crystal  space group  system  theory  remark  cohesive stress at a rigid separation of 1.05 Å [GPa]  cohesive stress at a rigid separation of 1.4 Å [GPa]  cohesive stress at a rigid separation of 1.9 Å [GPa]  cohesive stress at a rigid separation of 2.6 Å [GPa]  cohesive stress at a rigid separation of 3.6 Å [GPa]
SiC  P63mc  cleavage on the (10-10) plane, 6H polytype, a cut that shares one atomic plane's atoms between the two sides, with Si and C outermost on both sides  r2SCAN  this cut was chosen for its relaxed work, and a flat one may break fewer bonds  46.0  29.6  11.5  2.14  0.37